Simulation summary

SrBa3I4Br4 (Pm, #6) was studied in r2SCAN+D3(BJ) (remark: doubtful: it includes the strain energy of another functional's geometry), where its mixing enthalpy with respect to Pnma BaIBr and Pnma SrIBr equals 3.694 meV per atom.